Q: What does HSE06 give for Ni<sub>4</sub>Cu<sub>3</sub> (I4/mmm) (+1.5% biaxial strain parallel to (001))?
A: The mean density of states in a window of roughly ±0.2 eV centred on E<sub>F</sub> is 0.376 states/eV per atom, the near-E<sub>F</sub> spin polarization is -47.27 % and the largest single-site spin moment (m<sub>max</sub>) is 0.943 μB.

Q: What does LDA give for ordered Ga<sub>0.75</sub>Al<sub>0.25</sub>P<sub>0.25</sub>Sb<sub>0.75</sub> (R3m) (+1% biaxial strain parallel to (0001))?
A: The mean density of states in a window of roughly ±0.2 eV centred on E<sub>F</sub> is 0.048 states/eV per atom.

Task: estimate the AM05+U result for MgErIr<sub>4</sub> (F-43m).
Answer: mean density of states in a window of roughly ±0.2 eV centred on E<sub>F</sub> 0.891 states/eV per atom, near-E<sub>F</sub> spin polarization 1.21 % and largest single-site spin moment (m<sub>max</sub>) 2.971 μB

Task: estimate the r²SCAN result for MAX-phase Ti<sub>2</sub>GaN (under uniaxial strain of +1.5% in the [0001] direction).
Answer: mean density of states in a window of roughly ±0.2 eV centred on E<sub>F</sub> 0.401 states/eV per atom, elastic strain energy 2.256 meV per atom and stress along the uniaxial loading direction (positive for tension) 3.752 GPa

Q: What does r²SCAN give for Fe2Co3Ga (Cmmm)?
A: The mean density of states in a window of roughly ±0.2 eV centred on E<sub>F</sub> is 0.203 states/eV per atom, the near-E<sub>F</sub> spin polarization is 67.57 % and the largest single-site spin moment (m<sub>max</sub>) is 2.992 μB.

Task: estimate the LDA result for RuAl<sub>5</sub> (P4/mmm) (remark: doubtful).
Answer: mean density of states in a window of roughly ±0.2 eV centred on E<sub>F</sub> 0.310 states/eV per atom

Task: estimate the r²SCAN result for CuAu<sub>5</sub>In<sub>2</sub> (Pmm2) (-2% biaxial strain parallel to (010)) (remark: doubtful: the k-mesh, or the interpolation on it, may be too coarse).
Answer: mean density of states in a window of roughly ±0.2 eV centred on E<sub>F</sub> 0.310 states/eV per atom

Task: estimate the mBEEF result for Ni5Si (P-62m) (on the lattice of Cu5Si).
Answer: mean density of states in a window of roughly ±0.2 eV centred on E<sub>F</sub> 1.424 states/eV per atom